Simulation summary

[DFT-PBE] monoclinic NbWMo₂ (P2/m), (001) biaxial strain, ε = +2%: longest Nb–X distance (X = first-shell neighbor) = 2.827 Å, lattice strain perpendicular to the (001) planes = -1.791 %
[DFT-PBEsol] monoclinic ordered Ta₀.₅Nb₁.₅Se₃ (Pm), (001) biaxial strain, ε = +2%: longest Nb–X distance (X = first-shell neighbor) = 2.988 Å, lattice strain perpendicular to the (001) planes = -1.527 %
[DFT-r2SCAN] orthorhombic Ti₂Nb₃Mo₃ (Pmm2), (010) biaxial strain, ε = -1.2%: longest Nb–X distance (X = first-shell neighbor) = 3.296 Å, lattice strain perpendicular to the (010) planes = 1.440 %
[DFT-PBEsol] orthorhombic Nb₃WO₈ (Immm): longest Nb–X distance (X = first-shell neighbor) = 2.074 Å
[DFT-PBE] orthorhombic Nb₃VCN₃ (Pmm2), -1% axial strain in the [010] direction: longest Nb–X distance (X = first-shell neighbor) = 2.271 Å, mean lateral strain ε_lat = 0.233 %
[DFT-r2SCAN] orthorhombic TiW₂NbC₄ (Pmm2), pressure: 10 GPa: longest Nb–X distance (X = first-shell neighbor) = 2.247 Å, volume change = -3.062 %
[DFT-PBE] monoclinic ordered NbAs₀.₅P₀.₅ (Cm), +2% axial strain in the [100] direction: longest Nb–X distance (X = first-shell neighbor) = 2.658 Å, mean lateral strain ε_lat = -0.520 %
[PBE+D3(BJ)] monoclinic NbOI₂ (C2), -2% axial strain in the [001] direction: longest Nb–X distance (X = first-shell neighbor) = 2.043 Å, mean lateral strain ε_lat = 0.542 %
[DFT-PBE] orthorhombic ordered Ta₀.₅Nb₀.₅N (Pmmn), pressure: 10 GPa: longest Nb–X distance (X = first-shell neighbor) = 2.221 Å, volume change = -2.944 %
[DFT-r2SCAN] monoclinic KLiNb₂O₆ (C2), (001) biaxial strain, ε = +2.4%: longest Nb–X distance (X = first-shell neighbor) = 2.146 Å
[DFT-PBE] orthorhombic TiNbVN₃ (Imm2), +3% axial strain in the [100] direction: longest Nb–X distance (X = first-shell neighbor) = 2.221 Å, mean lateral strain ε_lat = -0.819 %
[DFT-PBE] monoclinic ordered NbAs₀.₂₅P₀.₇₅ (C2), (001) biaxial strain, ε = +1.5%: longest Nb–X distance (X = first-shell neighbor) = 2.625 Å, lattice strain perpendicular to the (001) planes = -0.613 %